First-principles data

monoclinic B₁₁Si₃ (space group Cm, No. 8), spin-orbit: if heavy by DFT-r2SCAN => ω_log (r2SCAN, with any SOC correction) 54.6 meV, clean-limit London penetration depth (r2SCAN, with any spin-orbit correction) 94 nm, coherence length ξ of the defect-free superconductor from r2SCAN, with any correction for spin-orbit interaction 63 nm, relative spread of the superconducting gap over the Fermi surface (r2SCAN, with any SOC correction) 56 %, λ × mean-squared phonon energy from r2SCAN (SOC correction included, if any) 2642 meV²
CuIn2S4 (space group Fd-3m), spin-orbit: if heavy by DFT-r2SCAN => ω_log (r2SCAN, with any SOC correction) 15.7 meV, λ × mean-squared phonon energy from r2SCAN (SOC correction included, if any) 88 meV²
ScTiNi2 (space group P4/mmm), spin-orbit: if heavy by DFT-r2SCAN => ω_log (r2SCAN, with any SOC correction) 11.8 meV, clean-limit London penetration depth (r2SCAN, with any spin-orbit correction) 51 nm, coherence length ξ of the defect-free superconductor from r2SCAN, with any correction for spin-orbit interaction 77 nm, relative spread of the superconducting gap over the Fermi surface (r2SCAN, with any SOC correction) 36 %, λ × mean-squared phonon energy from r2SCAN (SOC correction included, if any) 192 meV², depairing critical current density in the clean limit 49 MA/cm²
L12 titanium trialuminide (space group Pm3̄m, No. 221), spin-orbit: if heavy by DFT-r2SCAN => ω_log (r2SCAN, with any SOC correction) 28.7 meV, λ × mean-squared phonon energy from r2SCAN (SOC correction included, if any) 323 meV²
CaYAs2 (space group R-3m), spin-orbit: if heavy by DFT-r2SCAN => ω_log (r2SCAN, with any SOC correction) 13.0 meV, λ × mean-squared phonon energy from r2SCAN (SOC correction included, if any) 87 meV²
Nb4CoNi (space group P4/mcc), spin-orbit: if heavy by DFT-r2SCAN => ω_log (r2SCAN, with any SOC correction) 17.3 meV, clean-limit London penetration depth (r2SCAN, with any spin-orbit correction) 75 nm, coherence length ξ of the defect-free superconductor from r2SCAN, with any correction for spin-orbit interaction 63 nm, relative spread of the superconducting gap over the Fermi surface (r2SCAN, with any SOC correction) 32 %, λ × mean-squared phonon energy from r2SCAN (SOC correction included, if any) 243 meV², thermodynamic critical field Hc at 0 K 54 mT
AlB2-type VB2 (space group P6/mmm), spin-orbit: if heavy by DFT-r2SCAN => ω_log (r2SCAN, with any SOC correction) 43.9 meV, λ × mean-squared phonon energy from r2SCAN (SOC correction included, if any) 903 meV²
trigonal AsP₂Ru₃Ti₃ (space group P3, No. 143), spin-orbit: if heavy by DFT-r2SCAN => ω_log (r2SCAN, with any SOC correction) 14.1 meV, clean-limit London penetration depth (r2SCAN, with any spin-orbit correction) 157 nm, coherence length ξ of the defect-free superconductor from r2SCAN, with any correction for spin-orbit interaction 2 nm, relative spread of the superconducting gap over the Fermi surface (r2SCAN, with any SOC correction) 25 %, λ × mean-squared phonon energy from r2SCAN (SOC correction included, if any) 666 meV²
trigonal AgB₃Mg₂ (space group P3̄m1, No. 164), spin-orbit: if heavy by DFT-r2SCAN => ω_log (r2SCAN, with any SOC correction) 50.5 meV, clean-limit London penetration depth (r2SCAN, with any spin-orbit correction) 48 nm, coherence length ξ of the defect-free superconductor from r2SCAN, with any correction for spin-orbit interaction 216 nm, relative spread of the superconducting gap over the Fermi surface (r2SCAN, with any SOC correction) 257 %, λ × mean-squared phonon energy from r2SCAN (SOC correction included, if any) 2018 meV²
trigonal N₃YZr₂ (space group P3̄m1, No. 164), spin-orbit: if heavy by DFT-r2SCAN => ω_log (r2SCAN, with any SOC correction) 32.2 meV, London penetration depth λL in the clean limit 41 nm, coherence length ξ of the defect-free superconductor from r2SCAN, with any correction for spin-orbit interaction 113 nm, relative spread of the superconducting gap over the Fermi surface (r2SCAN, with any SOC correction) 46 %, λ × mean-squared phonon energy from r2SCAN (SOC correction included, if any) 1007 meV²
CaRh2P2 (space group I4/mmm), spin-orbit: if heavy by DFT-r2SCAN => ω_log (r2SCAN, with any SOC correction) 23.9 meV, clean-limit London penetration depth (r2SCAN, with any spin-orbit correction) 84 nm, coherence length ξ of the defect-free superconductor from r2SCAN, with any correction for spin-orbit interaction 80 nm, relative spread of the superconducting gap over the Fermi surface (r2SCAN, with any SOC correction) 61 %, λ × mean-squared phonon energy from r2SCAN (SOC correction included, if any) 492 meV²
Rb4CaP (space group P-3m1) by DFT-r2SCAN => ω_log (r2SCAN, with any SOC correction) 3.4 meV